formula & system & theory & remark & Ti 2p3/2 relative binding energy (substrate line set to zero) [eV] & Ti 2p3/2 core-level shift excluding final-state screening, relative to the same line of the substrate [eV] & Ti 2p3/2 core-level shift from the substrate line (final-state part only) [eV] \\
\hline
bare, unpassivated (101) surface of the anatase polymorph of TiO$_2$ & surface Ti atom (bonded to 5 O, and to O of the adsorbate; 0.8 Å below the adsorbate-free surface's top heavy atom) beside adsorbed atomic O, surface concentration Γ = 0.86 nm⁻² & r2SCAN ΔSCF on r2SCAN+rVV10 geometries & less sure for a transition metal in a compound & -0.15 & -0.26 & 0.11 \\